With DFT-LDA, we obtain for CrVO3 (R3c) (remark: not the ground state) a net magnetic moment of 1.00 μB per atom.
With revPBE+D3(BJ), we obtain for a neutral O vacancy (4-fold site) in HAlO2 (Cmc21) (under +0.8% of biaxial strain in the (010) plane, 32-atom cell, from the pure elements) (remark: doubtful: it includes the strain energy of another functional's geometry) a formation energy of 6.81 eV.
With DFT (PBE), we obtain for a Si3C2Ge(100) slab (I-4m2) (8.2 Å thick film) a density of states within about 0.2 eV of the Fermi level of 0.197 states/eV per atom.
Calculations on tetragonal lithium indate with DFT (PBEsol) yield a volume of 10.8 Å³ per atom.